Within r²SCAN, Si3W5 (I4/mcm) (W5Si3-type, (110)[1-11] shear, other stress components relaxed) is found to have a volumetric strain at a shear strain of 21% of 3.0 %, a volumetric strain at a shear strain of 22.8% of 3.5 % and a volumetric strain at a shear strain of 24.5% of 4.0 %.

Within r2SCAN+rVV10, the reaction Si-O + HBr → Si-Br + H-O of one molecule with one Si-O bond in Si4O5N2 glass (a single typical 1.64 Å bond between the attacked Si (bound to 3 O, 1 N) and the leaving O (bound to 2 Si, bond angle 117°)) (remark: a learned potential made the glass) is found to have a ΔZPE of the pre-reaction complex (vs. free molecule + bare glass) of 0.07 eV and a ΔZPE of reaction (vs. free molecule + bare glass) of 0.15 eV.

The recoil ejection of TiCl from the surface of Cl-modified TiN(100) (2.8 Cl nm⁻² added to the bare surface) (single 8.573 eV recoil event, entire TiCl fragment knocked perpendicularly away from the surface, initially held by 5 Ti–N bonds with its Ti atom 2.31 Å lower than the highest atom, lateral cell area 0.71 nm², 0 K) was studied in r2SCAN molecular dynamics, where its potential energy gain after 162.96 fs equals 7.52 eV.

Within binary-encounter-Bethe (BEB) theory on G0W0 levels//ωB97X-D3(BJ), gaseous WO2H2 (name: dihydridodioxotungsten) (remark: not checked against measurements) is found to have an electron-impact TICS at 200 eV of 6.90 Å², an electron-impact TICS at 500 eV of 4.24 Å² and an electron-impact TICS at 1000 eV of 2.62 Å².